Computed values

When the recoil ejection of C from the surface of 4H SiC (0001) slab with one H on every top Si atom (19.71 eV C recoil perpendicular to and away from the surface, site 2.10 Å below the outermost atom, 4 C–Si surface bonds, cell area 0.98 nm², 0 K, one run) is calculated with r2SCAN molecular dynamics, the magnetic moment within the C's atomic spheres (at 33.01 fs) is 0.96 μB, the magnetic moment within the C's atomic spheres (at 43.8 fs) is 1.09 μB, the magnetic moment within the C's atomic spheres (at 55.57 fs) is 1.11 μB and the magnetic moment within the C's atomic spheres (at 69.99 fs) is 1.07 μB.